Simulation summary

crystal; symmetry; system; method; remark; net spin moment of the cell [μB]; largest spin moment on one atom [μB]
Al3P2As; P3m1; neutral As vacancy, 24-atom simulation cell; DFT (PBEsol); doubtful: the moment doesn't fit the electron count, so bands are partly filled on this k-mesh; 0.706; 0.045
lithium peroxide (LiO); C2/m; Mg incorporated on the Li sublattice, sublattice concentration 1/24; DFT (r2SCAN); -; 1; 0.472
antifluorite dimagnesium carbide; -; Pd incorporated on the Mg sublattice, 6.25% Pd doping; revTPSS; doubtful; 0.249; 0.055
In4GaAs4Sb; Imm2; neutral As vacancy (site 2 of 4), 30-atom simulation cell; hybrid DFT (HSE06); doubtful; 0.500; 0.068